With transition-state theory on ωB97M-V//r²SCAN+rVV10, we obtain for the reaction [C6H6N]* + HfCp(OMe)3 → OMe* + [C6H6N]Hf(C5H5)(OMe)2 (HfCp(OMe)3 = (cyclopentadienyl)trimethoxohafnium) at a full inhibitor layer of aniline (bound by aniline + OH* → C6H6N* + H2O; 4.2 per nm²) on a-HfO2 with a surface OH coverage of 6.7 per nm² (surface cell area 1.19 nm², p = 10 Pa) (remark: not checked against measurements; one patch of a glass that a learned potential made; with estimated vibrations) a log10 of the net rate per site in s⁻¹ at 150 °C, ignoring competing reactions of -14.6, a log10 of the net rate per site in s⁻¹ at 250 °C, ignoring competing reactions of -13.1 and a log10 of the net rate per site in s⁻¹ at 350 °C, ignoring competing reactions of -12.1.